Calculated properties

compound	space group	system	functional	remark	E_f − E_f,min for Cl sites, Au-rich limit bounded by zero native defect formation energy [eV]	E_f − E_f,min for Cl sites, Al-rich limit bounded by zero native defect formation energy [eV]	relative formation energy of Cl (most stable site = 0) at chemical potentials midway between the two limits [eV]
Au-Al compound AuAl	P21/m	chlorine substituting for aluminum, Al(2e) site, first neighbor Au at 2.59 Å, monoclinic β = 92°	r2SCAN meta-GGA	not checked against measurements; may depend on the cell's size	0.30	2.23	1.26